DFT results

Within DD-PBE0 on HSE06 geometries, Y_Al-Mg_Al in alpha-aluminum oxide (charge +2, spin 3/2, about C1 symmetry, nucleus: O with 3 Al at 1.90 to 1.95 Å, 1 O at 2.18 Å and 1 Mg at 2.41 Å, 2.79 Å from the atom with the most spin) is found to have a ¹⁷O isotropic hyperfine coupling constant of -21.2 MHz, an anisotropic ¹⁷O hyperfine coupling constant b (A∥ = a + 2b) of -35.1 MHz, an electric quadrupole interaction constant eQV_zz/h of O-17 of -10.6 MHz and a spin-up minus spin-down electron count in the atom's Voronoi cell of 0.656 electrons.
N_O-F_O in zircon-type ZrSiO₄ (charge -1, spin 1/2, about Cs symmetry, nucleus: O with 1 Si at 1.63 Å and 2 Zr at 2.18 to 2.32 Å, 2.32 Å from the atom with the most spin) was studied in PBEsol on HSE06 geometries (remark: this charge is never the stable one), where its ¹⁷O isotropic hyperfine coupling constant equals 1.37 MHz, its anisotropic ¹⁷O hyperfine coupling constant b (A∥ = a + 2b) equals -0.47 MHz, its electric quadrupole interaction constant eQV_zz/h of O-17 equals -2.82 MHz and its spin-up minus spin-down electron count in the atom's Voronoi cell equals 0.007 electrons.